Calculated properties

Compound  Symmetry  Case  Functional  Near-Fermi-level density of states (DOS, window half-width ≈ 0.2 eV) [states/eV per atom]  Mean magnitude of the group velocity on the Fermi surface [10⁵ m/s]  Strain energy [meV per atom]  Shear stress [GPa]
fluorite-type CoSi2  Fm-3m  +4.5% shear strain between [110] and [001]  DFT (PBE)  0.358  7.119  7.474  3.973